Calculated properties

At the r2SCAN+rVV10//rev-vdW-DF2 level, the reaction Ru(tmm)(CO)3* → Ru(CH2C(CH)CH2)(CO)3* + H* on Ru(10-15) precovered with 11.8 H per nm² (1.69 nm² cell, tmm: trimethylenemethane) (remark: the same calculation in rev-vdW-DF2 missed its lab check on clean surfaces' barriers; a ligand is bound by another atom than usual) shows a reaction barrier measured from the adsorbed reactant of 1.14 eV. At the optB88-vdW//rev-vdW-DF2 level, the reaction Co(Me-amd)2* → Co(CH3NC(CH3)NCH2)(Me-amd)* + H* on Co/Si-terminated CoSi(100) precovered with 3.8 I per nm² (1.56 nm² cell, Me-amd: N,N'-dimethylacetamidinate) (remark: the same calculation in rev-vdW-DF2 missed its lab check on clean surfaces' barriers; the barrier may be far too high, as the path may not begin at the reactant's lowest pose; the search may have missed a lower arrangement of the layer) shows a reaction barrier measured from the adsorbed reactant of 2.24 eV. At the optB88-vdW//rev-vdW-DF2 level, CH3NC* → CH2NC* + H* on the Si/Ti-terminated C54-TiSi2(131) surface (lattice parameters a < b < c) (remark: the same calculation in rev-vdW-DF2 missed its lab check) shows a reaction barrier measured from the adsorbed reactant of 0.90 eV. At the optB88-vdW//rev-vdW-DF2 level, the reaction SiH3CH3* → SiH2CH3* + H* on Ni/Si-terminated NiSi(111) precovered with 0.6 iPr-dad per nm² (1.54 nm² cell, iPr-dad: 1,4-diisopropyl-1,4-diazabutadiene) (remark: the same calculation in rev-vdW-DF2 missed its lab check on clean surfaces' barriers; an adsorbed state may be short-lived; the saddle is mainly another motion than the bond's breaking) shows a reaction barrier measured from the adsorbed reactant of 0.28 eV. According to RPBE//rev-vdW-DF2, the dissociation step *OC(O)CFO → *CFO + *CO2 on the (100) facet of Ir has a reaction barrier measured from the adsorbed reactant of 1.25 eV. At the rev-vdW-DF2 level, the reaction Rh(CH2CHCH2)* → Rh(CH2CHCH)* + H* on Rh(100) (remark: this method missed its lab check) shows a reaction barrier measured from the adsorbed reactant of 0.35 eV. At the r2SCAN+rVV10//rev-vdW-DF2 level, the reaction Al(C2H5)(acac)* → Al(acac)* + C2H5* on Al/Ru-terminated RuAl(110) (acac: acetylacetonate) (remark: the same calculation in rev-vdW-DF2 missed its lab check; the slab's lower magnetic state isn't used) shows a reaction barrier measured from the adsorbed reactant of 0.57 eV. At the optB88-vdW//rev-vdW-DF2 level, the reaction HCl* → Cl* + H* on Si-terminated NiSi2(111) precovered with 15.6 Ni per nm² (1.15 nm² cell) (remark: the same calculation in rev-vdW-DF2 missed its lab check on clean surfaces' barriers) shows a reaction barrier measured from the adsorbed reactant of 0.08 eV, an activation barrier for the back reaction starting from separately adsorbed products of 0.60 eV and an apparent activation barrier, referenced to the gas-phase reactant of -0.32 eV.